Calculated properties

Formula & Case & Functional & Remark & Result \\
\hline
F_O in amorphous In-Zn oxide (In:Zn = 5:1) & E_F at CBM, vs. ½F2 and ½O2, original O-site coordination: 1 Zn (1.93 Å) + 2 In (2.10, 2.14 Å) & HSE & a learned potential made the glass; not checked against measurements; one site in one model & formation energy in charge state +1 -2.12 eV \\
Mo(cyclo[CCHCHCHCH])Cp adsorbed on Si-terminated tetragonal MoSi2(112) & - & rev-vdW-DF2 & this method missed its lab check; some starts fell apart, so it may be short-lived & formation energy, ΔE_form, using solid Mo, CH4 gas and H2 gas as references 9.75 eV \\
SiFCH3 adsorbed on Co/Si-terminated CoSi(100) & - & rev-vdW-DF2 & this method missed its lab check & ΔE_f [CH4(g)/SiH4(g)/HF(g)/H2(g) reference] -1.74 eV \\
interstitial O2 molecule in 10:1:1 amorphous In-Ga-Zn oxide (ratio In:Ga:Zn) & adjacent to a void, where the 0 charge state is a spin-triplet O2 molecule with one O coordinated to Zn at 2.32 Å and the other to no cation, E_F at the conduction band edge, with respect to gaseous O2 & HISS & a learned potential made the glass; not checked against measurements, and a related check on crystals missed; without dispersion; one site in one model & formation energy in charge state 0 0.55 eV; formation energy in charge state -1 -0.16 eV; formation energy in charge state -2 -0.57 eV \\
c-CH2CH2CH2CHCHCH/Mo(321) & - & optB88-vdW//rev-vdW-DF2 & the same calculation in rev-vdW-DF2 missed its lab check & ΔE_f [CH4(g)/H2(g) reference] 3.38 eV \\
SiFI2 on Si-terminated NiSi2(111) & - & optB88-vdW//rev-vdW-DF2 & the same calculation in rev-vdW-DF2 missed its lab check & ΔE_f [HF(g)/SiH4(g)/HI(g)/H2(g) reference] -3.78 eV \\
adsorbed COOH on ε-TaN(10-11) (N termination) & - & RPBE//rev-vdW-DF2 & the same calculation in rev-vdW-DF2 missed its lab check & formation energy w.r.t. H2O(g) + CH4(g) + H2(g) 0.63 eV \\
Cl_i in a-In-Zn-O (In:Zn = 1:1) & at a site where it relaxes in charge state -1 to a chloride ion with Cl–Zn bond lengths of 2.33, 2.61 and 2.72 Å, Fermi level at the CBM, relative to ½Cl2 & DD-PBE0 & a learned potential made the glass; not checked against measurements; one site in one model & formation energy in charge state -1 -0.62 eV \\
F_O in amorphous Ga-Zn oxide (Ga:Zn = 1:1) & O site, originally CN = 4 with r(O–Ga) = 1.92, 1.96 Å and r(O–Zn) = 2.00, 2.21 Å, E_C − E_F = 0, w.r.t. ½F2 and ½O2 & HSE06 (relaxed in HSE06) & a learned potential made the glass; not checked against measurements; one site in one model; the ion has left its site, so it's more like an interstitial near a neutral vacancy & formation energy in charge state -1 0.68 eV \\
Pt(111) with adsorbed CH2C(CH2)O & - & r²SCAN+rVV10//rev-vdW-DF2 & the same calculation in rev-vdW-DF2 missed its lab check & formation energy w.r.t. CH4(g) + H2O(g) + H2(g) 2.70 eV \\
AlH(N(CH3)3)* on Al-terminated Al3Ti(110) & - & rev-vdW-DF2 & this method missed its lab check & formation energy ΔE_f with respect to solid aluminum and gaseous CH4, NH3 and H2 1.47 eV \\
interstitial O in amorphous In-Ga-Zn oxide (In:Ga:Zn = 5:1:6) & at a site where it rests at charge 0 as a peroxide ion, with O bonded to Zn at 2.00 Å, In at 2.18 Å, and O bonded to Zn at 2.05 Å, In at 2.20 Å, In at 2.34 Å, Fermi level at the conduction band minimum, against ½O2 & HSE & a learned potential made the glass; not checked against measurements, and a related check on crystals missed; one site in one model; includes a lasting rearrangement of the glass & formation energy in charge state -2 -0.72 eV \\
Ru(CH3NC(CH3)NCH2)(Me-amd)(CO)2 adsorbed on Ru(10-15) & Me-amd: N,N'-dimethylacetamidinate & optB88-vdW//rev-vdW-DF2 & the same calculation in rev-vdW-DF2 missed its lab check; some starts fell apart, so it may be short-lived & formation energy (reference states: Ru(s), CH4(g), NH3(g), H2O(g), H2(g)) 7.50 eV \\
CH3CH(CH3)N* on Al-terminated θ-CuAl2(001) & - & RPBE//rev-vdW-DF2 & the same calculation in rev-vdW-DF2 missed its lab check & formation energy w.r.t. CH4(g) + NH3(g) + H2(g) 1.78 eV \\
fluorine-on-oxygen substitutional defect in amorphous indium-gallium-zinc oxide (In:Ga:Zn molar ratio of 2:1:1) & Fermi level at the conduction band edge, reference states ½F2 and ½O2, oxygen site with original nearest neighbors Zn (1.98 Å) and In (2.07, 2.15, 2.28 Å) & r²SCAN & a learned potential made the glass; not checked against measurements; one site in one model & formation energy in charge state +1 -1.49 eV \\
SiH3 adsorbate on IrSi(011) with Si termination, indexed with axes b < a < c & - & rev-vdW-DF2 & this method missed its lab check; some starts fell apart, so it may be short-lived & ΔE_f [SiH4(g)/H2(g) reference] -1.43 eV \\
N_O in amorphous Ga-Zn oxide (Ga:Zn = 1:2) & O site with Zn nearest neighbors at 1.96, 1.97, 1.99 and 2.00 Å before doping, E_C − E_F = 0, energies referred to ½N2 and ½O2 & HSE & a learned potential made the glass; not checked against measurements, and a related check on crystals missed; one site in one model & formation energy in charge state +1 6.77 eV; formation energy in charge state -1 3.76 eV \\
SiBrCl2 on Si-terminated NbSi2(10-12) & - & r²SCAN+rVV10//rev-vdW-DF2 & the same calculation in rev-vdW-DF2 missed its lab check & ΔE_f [HCl(g)/SiH4(g)/HBr(g)/H2(g) reference] -3.41 eV \\
low-density amorphous InGaZnO4 (5.53 g/cm³) with one O atom replaced by N & O position, pre-defect bond distances (Å): 1.90 (Ga), 2.02 (Zn), 2.11 (In), 2.12 (Zn), E_C − E_F = 0, ref. ½N2 and ½O2 & r²SCAN & a learned potential made the glass; not checked against measurements, and a related check on crystals missed; one site in one model & formation energy in charge state +1 5.34 eV; formation energy in charge state -1 3.83 eV \\
chlorine-on-oxygen substitutional defect in amorphous indium-gallium-zinc oxide (In:Ga:Zn molar ratio of 3:1:1) & E_F at CBM, vs. ½Cl2 and ½O2, original O-site coordination: 1 Ga (1.83 Å) + 2 In (2.07, 2.20 Å) & DD-PBE0 & a learned potential made the glass; not checked against measurements; one site in one model; includes a lasting rearrangement of the glass & formation energy in charge state -1 3.15 eV \\
interstitial H2O (molecular or as 2 OH) in a-In-Ga-Zn-O with In:Ga:Zn = 1:1:2 & mean over sites beside voids, Fermi level at the conduction band minimum, against water vapour & HSE & a learned potential made the glass; not checked against measurements, and a related check on crystals missed; without dispersion & formation energy (charge 0, as two hydroxyls) -1.02 eV; formation energy (charge 0, as a whole molecule) -0.45 eV \\
Co(0001) with adsorbed CHCHCCHCHC & - & optB88-vdW//rev-vdW-DF2 & the same calculation in rev-vdW-DF2 missed its lab check & ΔE_f [CH4(g)/H2(g) reference] 6.60 eV \\
CH3CH2CH2C/HfSi(210) (Si termination, lattice parameters b < c < a) & - & rev-vdW-DF2 & this method missed its lab check & ΔE_f [CH4(g)/H2(g) reference] 2.70 eV \\
Rh(CH2CHCHCH)Cp adsorbed on Rh(111) & - & rev-vdW-DF2 & this method missed its lab check & formation energy, ΔE_form, using solid Rh, CH4 gas and H2 gas as references 7.92 eV \\